Calculated properties

* NbAl3 [I4/mmm], Cl trapped at a vacancy of Nb, Cl next to 8 Al, including the vacancy's formation, Cl taken from Cl2 gas, removed Nb referred to the pure element: DFT (r2SCAN) (remark: not checked against measurements) solution energy (without zero-point energy) 3.25 eV, solution energy (with zero-point energy) 3.27 eV
* TiSi2 [Cmcm], interstitial Ta: optB86b-vdW on r2SCAN geometries (remark: not checked against measurements; it pushes an atom of Ti off its site) solution energy (against bulk Ta) 4.51 eV
* Nb4N3 [I4/mmm], sodium atom occupying a niobium lattice site (NaNb), most favorable crystallographically distinct site, rich conditions limited only by the pure elements or spontaneous vacancies, no other intermetallics or compounds included: optB86b-vdW on r2SCAN geometries (remark: not checked against measurements) solution energy (Nb-rich, Na from bulk Na) 1.56 eV, solution energy (N-rich, Na from bulk Na) -0.45 eV
* Ru2Al3 [I4/mmm], interstitial C, most stable site, C next to 2 Al and 4 Ru, C taken from diamond: RPBE on rescaled r2SCAN geometries (remark: not checked against measurements) solution energy (without zero-point energy) 1.64 eV
* HfC [Fm-3m], gold atom occupying a carbon lattice site (AuC): DFT (r2SCAN) (remark: not checked against measurements) solution energy (against bulk Au and diamond) 4.49 eV
* Pd2Si [P-62m], rhenium atom occupying a silicon lattice site (ReSi), lowest-energy inequivalent site: RPBE on r2SCAN geometries (remark: not checked against measurements) solution energy (against bulk Re and bulk Si) 4.06 eV
* an extra Mo atom in amorphous ZrO2, charge +1, Fermi level at mid-gap, mean over cells' lowest sites: HSE06 on r2SCAN geometries (remark: not checked against measurements; a learned potential made the glass; charge or spin leaves the guest in some cells) solution energy (against a free Mo atom) -3.55 eV
* single interstitial Mg atom in a-Ru72B28, largest-void insertion with ionic relaxation, mean of the per-site values: RPBE on r2SCAN geometries (remark: not checked against measurements; a learned potential made the glass) solution energy (against bulk Mg) 0.73 eV
* single interstitial Ag atom in a-LaAlO3, +1 charge state, Fermi level at the middle of the gap, averaged over supercells using the most stable site in each: PBEsol on r2SCAN geometries (remark: not checked against measurements; a learned potential made the glass) solution energy (against bulk Ag) 1.30 eV, solution energy (against a free Ag atom) -1.79 eV
* CuAl2 [I4/mcm], potassium atom occupying a copper lattice site (KCu): RPBE on r2SCAN geometries (remark: not checked against measurements) solution energy (against bulk K and bulk Cu) 5.09 eV
* AuAl2 [Fm-3m], sodium atom occupying an aluminum lattice site (NaAl), Δμi ≤ 0 and vacancy E_f ≥ 0 as the only bounds on the rich limits, no limits from other compounds: DFT (r2SCAN) (remark: not checked against measurements) solution energy (Au-rich, Na from bulk Na) 0.55 eV, solution energy (Al-rich, Na from bulk Na) 1.28 eV
* TaN [P-6m2], Br trapped at a vacancy of Ta, Br next to 6 N and 7 Ta, including the vacancy's formation, Br taken from Br2 gas, removed Ta referred to the pure element: RPBE on rescaled r2SCAN geometries (remark: not checked against measurements) solution energy (without zero-point energy) 7.68 eV, solution energy (with zero-point energy from r2SCAN) 7.71 eV
* Ni2Si [Pnma], sodium interstitial defect (Na_i): DFT (r2SCAN) (remark: not checked against measurements; the whole cell distorts, so it may depend on the cell's size; it pushes an atom of Ni off its site) solution energy (against bulk Na) 5.33 eV
* RuTi [Pm-3m], sodium atom occupying a ruthenium lattice site (NaRu): RPBE on r2SCAN geometries (remark: not checked against measurements) solution energy (against bulk Na and bulk Ru) 4.05 eV
* extra Ir atom in organosilicate glass (SiCOH) with CH2 as a quarter of its bridges, +3 charge state, Fermi level at the middle of the gap, averaged over supercells using the most stable site in each: DFT (r2SCAN) (remark: not checked against measurements; the glass is a bond-switching model) solution energy (against bulk Ir) 11.72 eV, solution energy (against a free Ir atom) 4.61 eV
* isolated La atom dissolved in a-SiOₓ of composition x = 1.75, +2 charge state, Fermi level at the middle of the gap, averaged over supercells using the most stable site in each: PBEsol on r2SCAN geometries (remark: not checked against measurements; the glass is a bond-switching model) solution energy (against bulk La) 0.93 eV, solution energy (against a free La atom) -3.82 eV
* NiAl [Pm-3m], niobium atom occupying a nickel lattice site (NbNi): RPBE on r2SCAN geometries (remark: not checked against measurements) solution energy (against bulk Nb and bulk Ni) 2.39 eV
* PtAl2 [Fm-3m], nickel atom occupying an aluminum lattice site (NiAl): DFT (r2SCAN) (remark: not checked against measurements) solution energy (against bulk Ni and bulk Al) 1.52 eV
* vitreous LaAlO3, one H2 molecule, energetically preferred site in one glass model, centered 2.58 Å from the nearest atom of the unperturbed network, closest approach H–O at 2.27 Å: PBE0-D3(BJ) on r2SCAN+rVV10 geometries (remark: not checked against measurements; a learned potential made the glass) solution energy (from the free gas, negative if bound) -0.12 eV
* an extra La atom in amorphous Al3O3N, charge +1, Fermi level at mid-gap, mean over cells' lowest sites: DD-PBE0 on r2SCAN geometries (remark: not checked against measurements; a learned potential made the glass) solution energy (against a free La atom) -4.87 eV
* ZrSi2 [Cmcm], Ni on Si's site, the lowest of the inequivalent sites, rich limits set by the pure elements or spontaneous vacancies, ignoring other compounds: DFT (r2SCAN) (remark: not checked against measurements) solution energy (Zr-rich, Ni from bulk Ni) -0.93 eV, solution energy (Si-rich, Ni from bulk Ni) -0.14 eV
* single interstitial Ni atom in a-GeS2, defect charge 0, energetically preferred site of each cell, arithmetic mean over cells: DD-PBE0 on r2SCAN geometries (remark: not checked against measurements; a learned potential made the glass; the guest binds to a flaw of the glass in some cells; the glass settled further in some cells) solution energy (against a free Ni atom) -4.02 eV
* single interstitial Mn atom in a-InGaZnO4, +3 charge state, Fermi level at the middle of the gap, averaged over supercells using the most stable site in each: HSE06 on r2SCAN geometries (remark: not checked against measurements; a learned potential made the glass) solution energy (against a free Mn atom) -7.07 eV
* TiSi [Pnma], K on Si's site: DFT (r2SCAN) (remark: not checked against measurements) solution energy (against bulk K and bulk Si) 6.85 eV
* V2AlC [P6_3/mmc], niobium atom occupying a vanadium lattice site (Nb_V): PBEsol on r2SCAN geometries (remark: not checked against measurements) solution energy (against bulk Nb and bulk V) 0.32 eV
* WN [Pm-3m], iron atom occupying a nitrogen lattice site (FeN), Δμi ≤ 0 and vacancy E_f ≥ 0 as the only bounds on the rich limits, no limits from other compounds: RPBE on r2SCAN geometries (remark: not checked against measurements) solution energy (W-rich, Fe from bulk Fe) 1.67 eV, solution energy (N-rich, Fe from bulk Fe) 2.15 eV